{"formula": "Sr2Ni5Ge3", "sg": "R-3m", "xc": "DFT-LDA", "density [g/cm³]": 6.87, "DOS(EF) [per eV per atom]": 0.53}
{"formula": "Ba3CaNb2O9", "sg": "P-3m1", "xc": "r2SCAN meta-GGA", "magnetization M [Bohr magnetons per atom]": 0.00}
{"formula": "alpha-thorium disilicide", "xc": "r2SCAN meta-GGA", "solar absorptance αs (flat surface) [%]": 31, "quasi-static Q_LSPR (−ε1/ε2) at 633 nm": 0.82, "reflectivity at 633 nm [%]": 69, "633 nm reflectivity contrast between light polarizations [points]": 23, "plasma frequency anisotropy ωp,mid/ωp,max along the principal axes": 0.84}
{"formula": "CaPtP", "sg": "P6_3/mmc", "xc": "r2SCAN+rVV10, from the optical spectrum", "free-carrier plasma frequency ωp [eV]": 5.50}
{"formula": "orthorhombic SrCuO2", "xc": "GGA-PBE", "ΔHf [eV/atom]": -1.72}
{"formula": "CuBe3", "sg": "I4/mmm", "xc": "r2SCAN meta-GGA", "magnetization M [Bohr magnetons per atom]": 0.00}
{"formula": "LiLu2Ir", "sg": "Fm-3m", "xc": "r2SCAN meta-GGA", "mean imaginary relative permittivity ε″ due to interband transitions in the 800–2500 nm range": 20.1, "volume-normalized absorption cross-section of a small spherical particle in water, averaged over λ = 700–1350 nm [μm² per μm³]": 9.3, "volume-normalized absorption cross-section of a small spherical particle in water, averaged over λ = 400–700 nm [μm² per μm³]": 18.4}
{"formula": "ScRh3B", "sg": "Pm-3m", "xc": "linear response in PBEsol", "total EPC strength": 0.29}